r2SCAN predicts that Mo3Ta4Nb2 in P-3m1, no. 164 has a formation energy from the elements of -0.09 eV atom⁻¹. r2SCAN gives SnCd2SiP4 in I-4, no. 82 (under biaxial strain of +2.4% in the (110) plane) a lowest zone-center optical phonon frequency (negative if imaginary) of 64.20 cm-1.